Simulation summary

Q: What does HSE06 ΔSCF on r2SCAN+rVV10 geometries give for a C atom (in C9H21HfO3; bonded to H, O and 2 C; one of 3 alike) of the adsorbed product of the step O-H* + Hf(OiPr)4 → O-Hf(OiPr)3* + iPrOH on (101)-oriented α-cristobalite SiO2 with a single-silanol surface concentration of 4.9 × 10¹⁴ cm⁻² (θ = 0.61 nm⁻²) (remark: not checked against measurements; the product may have lower forms)?
A: The core-level C 1s binding-energy shift (relative to C bonded to H, O and 2 C in gaseous Hf(OiPr)4) is 0.09 eV.

Q: What does RPBE ΔSCF on r2SCAN+rVV10 geometries give for a C atom (bonded to 3 C and Ru; one of 3 alike) of intact adsorbed (2,4-dimethylpentadienyl)(ethylcyclopentadienyl)ruthenium on O(2×2)/Ru(0001) surface with hcp-site O at 1/4 ML coverage (θ = 0.99 nm⁻²) (remark: not checked against measurements)?
A: The core-level C 1s binding-energy shift (relative to C bonded to 3 C and Ru in gaseous Ru(EtCp)(dmpd), 1.42, 1.43, 1.50 and 2.23 Å from its heavy neighbours, after adding the adsorbate-free surface's work function) is 0.24 eV.